DFT results

reaction Al(Me-amd)(CH3)* → Al(Me-amd)* + CH3* on Co(0001), Me-amd: N,N'-dimethylacetamidinate by RPBE//rev-vdW-DF2 => activation barrier relative to the adsorbed reactant 2.33 eV
dissociation step *Ru(CH3)(CO) → *Ru(CO) + *CH3 on the (0001) facet of Ru by RPBE//rev-vdW-DF2 => activation barrier relative to the adsorbed reactant 0.65 eV
(CH3)3CNH2* → (CH3)3CNH* + H* on Mo(111) by r²SCAN+rVV10//rev-vdW-DF2 (remark: the same calculation in rev-vdW-DF2 missed its lab check) => activation barrier relative to the adsorbed reactant 0.68 eV, apparent activation energy relative to the gas-phase reactant -0.85 eV
bond scission in CHNH2* to give NH2* and CH* on ZrSi2(021) with Si termination (axis convention c < a < b) by rev-vdW-DF2 (remark: this method missed its lab check) => activation barrier relative to the adsorbed reactant 1.30 eV
CH3CH2CH2* dissociation to CH3CH2CH* and H* on NiSi(010) with mixed Ni/Si termination (indexed with b < a < c) by rev-vdW-DF2 (remark: this method missed its lab check) => activation barrier relative to the adsorbed reactant 1.31 eV
SiCl3OC(CH3)(CHC(CH3)(O))* → SiCl2OC(CH3)(CHC(CH3)(O))* + Cl* on the Si-terminated PtSi(011) surface (b < a < c) by optB88-vdW//rev-vdW-DF2 (remark: the same calculation in rev-vdW-DF2 missed its lab check; a lower, chelated state may have been missed) => activation barrier relative to the adsorbed reactant 0.90 eV
AlBrI3* -> AlBrI2* + I* on γ-TiAl(110) with Al termination by r²SCAN+rVV10//rev-vdW-DF2 (remark: the same calculation in rev-vdW-DF2 missed its lab check; the slab's lower magnetic state isn't used) => activation barrier relative to the adsorbed reactant 0.07 eV
Ti(NH2)I3* dissociation into TiI3* and NH2* on the N/Ti-terminated TiN(100) surface by optB88-vdW//rev-vdW-DF2 (remark: the same calculation in rev-vdW-DF2 missed its lab check) => activation barrier relative to the adsorbed reactant 1.63 eV
step c-[CH2CH2CH2CH2CH2CH2CH2CH2](ad) → c-[CH2CH2CH2CH2CH2CH2CH2CH](ad) + H(ad) on the Si-terminated (011) facet of IrSi (b < a < c) by r²SCAN+rVV10//rev-vdW-DF2 (remark: the same calculation in rev-vdW-DF2 missed its lab check) => activation barrier relative to the adsorbed reactant 0.92 eV, apparent activation energy relative to the gas-phase reactant 0.18 eV
the reaction TiCp2* → Ti(Cp)* + (Cp)* on Al-terminated Al3Ti(110) by rev-vdW-DF2 (remark: this method missed its lab check; a bond is so stretched that an adsorbate may be little more than its pieces) => activation barrier relative to the adsorbed reactant 0.12 eV
CHOH* → HCO* + H* on Ni(111) by r²SCAN+rVV10//rev-vdW-DF2 (remark: the same calculation in rev-vdW-DF2 missed its lab check) => activation barrier relative to the adsorbed reactant 0.84 eV
CH3C(C)CH3* → CH3C(C)CH2* + H* on Ir(111) by r²SCAN+rVV10//rev-vdW-DF2 (remark: the same calculation in rev-vdW-DF2 missed its lab check) => activation barrier relative to the adsorbed reactant 0.71 eV
the reaction NH* → H* + N* on Al-terminated Al3Ta(110) by optB88-vdW//rev-vdW-DF2 (remark: the same calculation in rev-vdW-DF2 missed its lab check) => activation barrier relative to the adsorbed reactant 1.71 eV
the reaction CH3C(C)CH* → CH3CC* + CH* on Al-terminated RuAl(100) by optB88-vdW//rev-vdW-DF2 (remark: the same calculation in rev-vdW-DF2 missed its lab check) => activation barrier relative to the adsorbed reactant 1.86 eV
cleavage of CH3CNC* into CH3C* and CN* on δ-Ni2Si(100) terminated by Ni (axis convention b < a < c) by RPBE//rev-vdW-DF2 => activation barrier relative to the adsorbed reactant 0.74 eV
elementary step *AlH → *Al + *H on W(110) by rev-vdW-DF2 (remark: this method missed its lab check) => activation barrier relative to the adsorbed reactant 0.04 eV